At the DFT-PBE level, ScMn6Sn6 [P6/mmm] (spins alternating (0001) planes) shows a net magnetization of 0.0 Bohr magnetons per atom.
At the PW91 level, MnCo2Pd5 [Pm] shows a net magnetization of 1.1 Bohr magnetons per atom.